Calculated properties

LAK on r²SCAN geometries gives an In atom (bonded to 6 O; 3.92 Å from the defect) at interstitial H (charge -1; as H on metal; nearest metals Zn at 1.9 Å, Ga at 2.0 Å, In at 2.1 Å, In at 3.1 Å and In at 3.1 Å) in non-crystalline In–Ga–Zn oxide with [In]:[Ga]:[Zn] = 10:1:1 (remark: such values missed their lab check, which had only other elements; a learned potential made the glass; usually not the lowest form at this charge) a ¹¹⁵In quadrupolar coupling constant C_Q of -149 MHz. HSE06 on r²SCAN geometries predicts that an In atom (bonded to 5 O and 1 H; to 6 O without the defect; 1.98 Å from the defect) at interstitial H (charge -1; as H on metal; nearest metals Ga at 1.6 Å, In at 2.0 Å, In at 3.1 Å, In at 3.3 Å and In at 3.4 Å) in amorphous In-Ga-Zn oxide (In:Ga:Zn = 4:1:1) (remark: such values missed their lab check, which had only other elements; a learned potential made the glass; usually not the lowest form at this charge; includes a lasting rearrangement of the glass) has a ¹¹⁵In quadrupolar coupling constant C_Q of 216 MHz. r²SCAN gives an In atom (bonded to 5 O at 2.06 to 2.26 Å) in non-crystalline In–Ga–Zn oxide with [In]:[Ga]:[Zn] = 3:1:1 (no defects, quench #7) (remark: such values missed their lab check, which had only other elements; a learned potential made the glass; the sign means little, as η is near 1) a ¹¹⁵In quadrupolar coupling constant C_Q of -119 MHz and an EFG tensor asymmetry of 0.98. HSE06 on r²SCAN geometries gives an In atom (bonded to 6 O; 3.50 Å from the defect) at interstitial H (charge +1; as a hydroxyl; nearest metals In at 2.5 Å, In at 2.5 Å, In at 2.6 Å, In at 2.9 Å and Ga at 3.0 Å) in In-Ga-O in the amorphous phase (In:Ga at. ratio 2:1) (remark: such values missed their lab check, which had only other elements; a learned potential made the glass) a ¹¹⁵In quadrupolar coupling constant C_Q of -254 MHz.